Calculated properties

LAK ΔSCF on r2SCAN geometries predicts that an O atom (bonded to 3 Al at 1.78 to 1.84 Å; 4.8 Å into the amorphous Al2O3 from the electrode's outer plane) in a stack of amorphous Al2O3 between Pt(111) electrodes (remark: atoms' shifts narrowly missed their lab check; one small model of the interface; the oxide's binding energies are probably too high) has an O 1s XPS peak position in binding energy (EF = 0, calibrated to one measured peak) of 530.86 eV.
HSE06 ΔSCF on r2SCAN+rVV10 geometries predicts that a surface O atom (bonded to Si, and to Bi of the adsorbate; 0.4 Å below the adsorbate-free surface's top heavy atom) beside the adsorbed product of the step O-BiCl2* + Sb(SiMe3)3 → O-BiCl(Sb(SiMe3)2)* + SiMe3Cl (earlier: BiCl3 binds at O-H and loses Cl as HCl) on α-cristobalite SiO2(101) slab with single (Q3) silanols at a coverage of 4.9 nm⁻² (surface coverage 0.61 nm⁻²) (remark: its lab check passed, but had no case like this; the product may have lower forms; less sure, as electrons probably drifted into a level that the hole pulls down) has an EB(O 1s) (adsorbate-free surface E_vac = 0, calibrated to one experimental line) of 536.22 eV and an oxygen 1s core-electron binding energy shift (ΔCEBE) from the same level in the substrate of -1.73 eV.